DFT results

## In1 Rb1 S2 (I-42d), on the lattice of KInS2
HSE06@PBE results
calculated bandgap: 3.10 eV